Computed values

the reaction CH2C(O)CHC(C)O* → CH2C(O)CC(C)O* + H* on Mo(321)
functional: RPBE//rev-vdW-DF2
activation barrier relative to the adsorbed reactant: 1.29 eV

niobium subnitride (space group P-31m, No. 162), Ag dissolved, element-rich limits at μi = μi(pure element) or where a vacancy formation energy reaches zero, other compounds neglected
functional: optB86b-vdW on r2SCAN geometries
remark: the same calculation in r2SCAN missed its lab check
equilibrium activation energy for diffusion by the Nb vacancy mechanism, relative to its most stable site (Nb-rich limit): 6.05 eV
equilibrium activation energy for diffusion by the Nb vacancy mechanism, relative to its most stable site (N-rich limit): 4.47 eV

zinc blende indium(III) phosphide, Al-for-In substitution, neutral defects at 1e20 cm⁻³
functional: r2SCAN + T-matrix and Boltzmann transport
remark: this method missed its lab check
lattice thermal conductivity at room temperature with defect scattering from the mass difference only: 35.5 W/(m·K)
LTC at room temperature with the defect modelled solely by changes in interatomic force constants: 49.5 W/(m·K)

an isolated pair of neutral Li and Cu atoms, lowest electronic state found, head-on collision, by centre-of-mass energy
functional: scalar-relativistic MP2
remark: not checked against measurements
minimum approach distance at an energy of 1000 eV: 0.2634 angstrom
minimum approach distance at an energy of 3000 eV: 0.1554 angstrom

CoSi (space group P213), jump of one host Co atom into a neighboring Co vacancy, 2.7 Å jump with fractional vector 0.21, -0.29, 0.5
functional: RPBE + a wind-force scattering model
remark: the same calculation in r2SCAN missed its lab check; the scattering model may not suit this case; may be far off, as the crystal has few carriers; its sign is often wrong in transition metals
wind effective charge–resistivity product K for current along the hop direction (negative if the atom is pushed with the electrons): -536 uOhm cm

In-Ga-Zn oxide (amorphous, 5:1:6 metal atomic ratio), O atom (neighbours Zn at 2.07 Å (which has 5 O), In at 2.12 Å (5 O), Zn at 2.13 Å (4 O), In at 2.19 Å (5 O); 2.44 Å from the defect) at an O vacancy holding one H (charge +1; as H on metal; the missing O was bonded to 1 In and 3 Zn; nearest metals Zn at 1.8 Å, In at 2.1 Å, Zn at 2.4 Å, Zn at 2.4 Å and In at 3.6 Å)
functional: r2SCAN ΔSCF
remark: not checked against measurements; a learned potential made the glass; without the cell's charged background, about 0.2 eV higher per unit of positive charge
ΔEB(O 1s) with respect to the pristine-film O average: 0.04 eV

Ru(0001) surface with a 1/4 ML p(2×2) oxygen adlayer in hcp hollow sites, F atom (bonded to Ta, and to Ru of the surface) of intact adsorbed TaF5, coverage = 0.99/nm2
functional: r2SCAN ΔSCF on r2SCAN+rVV10 geometries
remark: its lab check passed, but had no case like this
F 1s binding energy (referenced to the Fermi level, calibrated to one measured line): 684.57 eV

gaseous LaCl, name: lanthanum monochloride
functional: B2GP-PLYP-D3(BJ)//ωB97X-D3(BJ)
remark: not checked against measurements; a ground state's spin is unsure
IP_ad: 5.70 eV

amorphous SiO2 with 4.1 OH per nm², reaction Mo(CO)6 → Mo(CO)5* + CO at a full inhibitor layer of trimethoxy(phenyl)silane (bound by SiPh(OMe)3 + H* → SiC8H11O2* + CH4O; 2.1 per nm²), less one molecule per cell,, 1.45 nm² cell, gas at 10 Pa
functional: transition-state theory on HSE06-D3(BJ)//r2SCAN+rVV10
remark: not checked against measurements; one patch of a glass that a learned potential made; the reference layer relaxed to a lower form; the slab has a lower form; with estimated vibrations
log10 of the net turnover frequency in s⁻¹ at 150 °C, neglecting competing reactions: -6.4
log10 of the net turnover frequency in s⁻¹ at 250 °C, neglecting competing reactions: -5.2
log10 of the net turnover frequency in s⁻¹ at 350 °C, neglecting competing reactions: -4.4

F dopant on the O sublattice at the (100)-plane 180° domain wall in tetragonal PbTiO3, epitaxially strained to SrTiO3 (a and b fixed), charge state q = +1, defect at fractional coordinates (0, 0.5, 0.5) of the non-polar parent cell, one defect per 65 Å² of wall
functional: HSE06 on r2SCAN+rVV10 geometries
remark: not checked against measurements; uncorrected for its images' field, which can attract the wall
binding energy between defect and domain wall, Eb > 0 for attraction: 0.102 eV
absolute difference in defect energy between the two domains: 0.001 eV

Zr(NMe2)4 adsorbed on Si(100)-(2×1), with one OH and one H on each dimer, and every OH on the same side of the row, coverage 0.85 per nm², intact
functional: r2SCAN+rVV10
remark: at best metastable, as a reacted form is lower in r2SCAN+rVV10
adsorbate net charge from Bader analysis: 0.12 e
change in vacuum level on adsorption: -0.15 eV

TiN(100) (clean surface), reaction C3H9Si* + H2 → C3H10Si + H* at a full inhibitor layer of chlorotrimethylsilane (bound by SiMe3Cl → SiC3H9* + Cl*; 2.2 per nm²), cell footprint 1.78 nm²
functional: rev-vdW-DF2//r2SCAN+rVV10
remark: r2SCAN+rVV10 missed its lab check on layers' densities and losses
transition-state energy relative to the separated reactants: 0.71 eV
largest barrier from a minimum on the path itself: 0.55 eV
reaction energy before product desorption, relative to the separated reactants: -0.15 eV
reaction energy between isolated reactants and isolated products: 0.65 eV
by-product desorption energy: 0.79 eV